First-principles data

Calculations on FePdOTe (P4/nmm, no. 129) with HSE06 hybrid DFT (remark: doubtful: it relaxed to a cell whose proportions differ from the given one's by over 8%) yield a mean atomic volume of 17.3 A^3/atom.
Calculations on TiSn₃S₇Te (P3m1, no. 156) with r2SCAN+D3(BJ) yield a formation energy from the elements of -0.75 eV/atom.
Calculations on WBaF₆ (Fm-3m, no. 225) (+2% strain along the [001] axis, no transverse cell relaxation) with vdW-DF3-opt1 (remark: doubtful: the average over energy may be far from the value at the Fermi level itself, and can even change the other way) yield a mean density of states in a window of roughly ±0.2 eV centred on EF of 1.946 states/eV per atom.
Calculations on NiMnCo₂B₂ (Fmm2, no. 42) ([001]–[100] shear strain: +0.75%) with r2SCAN meta-GGA yield a magnetization M of 1.08 Bohr magnetons per atom.
With r2SCAN meta-GGA, we obtain for Zn4SSe2Te (I-42m) (-1% uniaxial strain along [001]) a lowest q = 0 optical phonon frequency ν_opt (minus sign if imaginary) of 70.56 cm-1, a relative permittivity εr (electronic contribution, averaged over directions) of 6.587 and a mean long-wavelength refractive index of 2.566.
Calculations on Ga₂Al₂As₃Bi (Fmm2, no. 42) with DFT-LDA yield a computed band gap of 0.33 eV.
Calculations on Cu₂SiS₃ (Cmc2₁, no. 36) with SG4 yield a mean atomic volume of 17.0 A^3/atom.
Calculations on chalcopyrite copper gallium diselenide with PET-OMat-S (machine-learned potential) yield a formation energy from the elements of -0.47 eV/atom. In the lab, CuGaSe2 (I-42d) shows a formation enthalpy of -316.6 kJ/mol.